* α-cristobalite SiO<sub>2</sub>(101) terminated by 4.9 non-geminal single silanol groups per nm², reaction O-Mg(EtCp)* + O3 → O-Mg(EtCpO3)* (oxidant's insertion; following O-H* + Mg(EtCp)2 → O-Mg(EtCp)* + EtCpH; the grafted Mg is bonded to one O and one OH of the surface), 1.63 nm² slab cell: RPBE//r²SCAN+rVV10 (remark: not checked against measurements) E<sub>ads</sub> before reaction (negative = bound) -0.06 eV, E<sub>rxn</sub> (product vs. separated reactants) -0.34 eV, E<sub>rxn</sub> at the most stable site found (product vs. separated reactants) -0.38 eV